{"compound": "α-cristobalite SiO₂(101) with 4.9 Q3 silanols (single Si-OH) per nm²", "system": "reaction O-Ni(C5H5)* + H2O → O-Ni(OH)* + CpH (co-reactant's ligand exchange; following O-H* + NiCp2 → O-Ni(C5H5)* + CpH; the grafted Ni is bonded to one O of the surface), periodic surface cell, 1.63 nm²", "method": "transition-state theory on RPBE//r2SCAN+rVV10", "remark": "r2SCAN+rVV10 missed its lab check on barriers; a higher saddle may lie on the way", "log10 of the reaction rate per free site in s⁻¹ from the gas at 1 Torr and 100 °C": -14.7, "log10 of the reaction rate per free site in s⁻¹ from the gas at 1 Torr and 200 °C": -11.3, "log10 of the reaction rate per free site in s⁻¹ from the gas at 1 Torr and 300 °C": -9.0, "log10 of the reaction rate per free site in s⁻¹ from the gas at 1 Torr and 400 °C": -7.4}
{"compound": "Ge(110) with every top Ge atom bearing a single H", "system": "etch step Cl2(g) → Cl (on a further H) + Cl (on the site's own Ge and its neighbour Ge), with the surface's Ge-Ge (the named bond) and Ge-Ge and Ge-H parted, which frees HCl (the first reaction of Cl2 near the Ge-Ge back bond of (*Ge)(*GeH)GeCl2; once the site has reacted with 1 HCl), 1.36 nm^2 surface supercell", "method": "transition-state theory on rev-vdW-DF2//r2SCAN+rVV10", "remark": "r2SCAN+rVV10 missed its lab check on barriers; a lower path may exist; another bond may react more easily", "log10 of the reaction rate per free site (s⁻¹) from the gas at 1 Torr and 25 °C": 3.5, "log10 of the reaction rate per free site (s⁻¹) from the gas at 1 Torr and 250 °C": 3.2, "log10 of the reaction rate per free site (s⁻¹) from the gas at 1 Torr and 600 °C": 3.1, "log10(k/s⁻¹) from the adsorbed state at 25 °C": 9.0, "log10(k/s⁻¹) from the adsorbed state at 250 °C": 10.5, "log10(k/s⁻¹) from the adsorbed state at 600 °C": 11.2}
{"compound": "β-Si₃N₄(0001) with 6.0 × 10^14 cm⁻² NH₂ and 6.0 × 10^14 cm⁻² NH", "system": "etch step (*N)2(*NH)Si(NH2) + HCl(g) → (*N)2(*NH)SiCl + NH3(g) (HCl replacing NH2), 1.50 nm^2 surface supercell", "method": "transition-state theory on ωB97M-V//r2SCAN+rVV10 with a CCSD(T) cluster correction", "remark": "r2SCAN+rVV10 missed its lab check on barriers; a higher saddle may lie on the way; the saddle covers only a later part of the step", "log10 of the reaction rate per free site (s⁻¹) from the gas at 1 Torr and 250 °C": -7.8, "log10 of the reaction rate per free site (s⁻¹) from the gas at 1 Torr and 600 °C": -3.6, "log10(k/s⁻¹) from the adsorbed state at 25 °C": -18.3, "log10(k/s⁻¹) from the adsorbed state at 250 °C": -4.8, "log10(k/s⁻¹) from the adsorbed state at 600 °C": 2.4}
{"compound": "Si(100)-(2×1), with one Cl on each dimer atom", "system": "etch step (*O)2(*SiCl)SiCl + Cl2(g) → (*O)2SiCl2 + *SiCl2 (Cl2 breaking the Si-Si dimer bond; O inserted in two of its back bonds), 1.18 nm² cell", "method": "transition-state theory on HSE06-D3(BJ)//r2SCAN+rVV10", "remark": "r2SCAN+rVV10 missed its lab check on barriers; a lower path may exist", "log10 of the reaction rate per free site in s⁻¹ from the gas phase at 1 Torr and 25 °C": -11.6, "log10 of the reaction rate per free site in s⁻¹ from the gas phase at 1 Torr and 250 °C": -5.6, "log10 of the reaction rate per free site in s⁻¹ from the gas phase at 1 Torr and 600 °C": -2.2, "log10(k/s⁻¹) for barrier crossing from the adsorbed state at 25 °C": -4.8, "log10(k/s⁻¹) for barrier crossing from the adsorbed state at 250 °C": 2.1}